free-standing (100) slab of tetragonal (P42/nmc) ZrO$_2$ with 8 cation layers, indices based on a 3.6 × 3.6 × 5.2 Å unit cell, F substituted for 2 O per 37 Å² on each face, 2 F per O removed by PBEsol on r2SCAN+rVV10 geometries (remark: not checked against measurements) -> surface energy (mean of both faces, relative to the crystal and free HF and H2O at 0 K) -0.4 J/m², energy relative to the bulk monoclinic (P21/c) phase and free HF and H2O at 0 K -40.7 meV per cation, energy of the crystal that it was cut from relative to the bulk monoclinic (P21/c) phase 78.7 meV per cation, magnitude of the difference between its faces' vacuum levels 0.00 eV
M-phase (P21/c) Hf$_{0.5}$Zr$_{0.5}$O$_2$ (111) film with 10 layers of metal ions and vacuum on both sides, bare, with alternating planes of hafnium and zirconium by PBEsol on r2SCAN+rVV10 geometries (remark: not checked against measurements) -> surface energy (mean of both faces) 1.3 J/m², energy relative to the bulk monoclinic (P21/c) phase 204.6 meV per cation, magnitude of the difference between its faces' vacuum levels 0.03 eV
free-standing (001) slab of polar orthorhombic (Pca21) HfO$_2$ with 6 cation layers, c-axis polarization, per 26 Å² cell: 1 extra NH$_2$⁻ on the positive side, 1 extra H⁺ on the negative side by LDA on r2SCAN+rVV10 geometries (remark: not checked against measurements) -> surface energy (mean of both faces, relative to the crystal and free NH3 at 0 K) 1.5 J/m², energy relative to the bulk monoclinic (P21/c) phase and free NH3 at 0 K 463.6 meV per cation, energy of the crystal that it was cut from relative to the bulk monoclinic (P21/c) phase 48.6 meV per cation